crystal & symmetry & functional & heat of formation [eV per atom] \\
\hline
Ti3CuAl3Ge2 & P-62m & DFT (r2SCAN) & -0.5 \\
BaBeH4 & P42/nmc & DFT (r2SCAN) & -0.5 \\
SnP2O7 & P21/c & DFT (r2SCAN) & -2.2 \\
LiYPtGe2 & I-4m2 & DFT (r2SCAN) & -0.9 \\
Tl2TeI8 & C2/m & r2SCAN+rVV10 & -0.3 \\
Ti2V & P21/m & DFT (r2SCAN) & 0.0 \\
Ta6Nb5Ir & Immm & DFT (r2SCAN) & -0.2 \\
Cs2PbCu2Br6 & C2/m & r2SCAN+rVV10 & -1.1 \\
BiGaTeO6 & P312 & DFT (r2SCAN) & -1.5 \\
BaAu6Ge3 & R3 & DFT (r2SCAN) & -0.2 \\
Rb2HgAuI6 & C2/m & r2SCAN+rVV10 & -0.8 \\
Sr3InAs3 & Cmce & r2SCAN+rVV10 & -1.2 \\
Ca2PtGaO6 & P21/c & DFT (r2SCAN) & -2.1 \\
Sc2AuZn16 & R3m & DFT (r2SCAN) & -0.2 \\
KTlSiSeS2 & C2/m & r2SCAN+rVV10 & -1.0 \\
Ag2Sn3I8 & C2/m & r2SCAN+rVV10 & -0.4 \\
Ca2CoRh2Ir2B4 & Fmmm & DFT (r2SCAN) & -0.6 \\
B6H10 & Cmc21 & r2SCAN+rVV10 & 0.0 \\
C10H4CuN5O2 & P-1 & r2SCAN+rVV10 & 0.0 \\
CaPdBi3 & Amm2 & r2SCAN+rVV10 & -0.4 \\
RbLi3Zn4F12 & Im-3 & DFT (r2SCAN) & -2.8 \\
Li4TcH5 & I4/m & DFT (r2SCAN) & -0.4 \\
La6Sb3Se2S & C2/m & r2SCAN+rVV10 & -1.9 \\
Ti6Sn2As & P-62m & DFT (r2SCAN) & -0.6 \\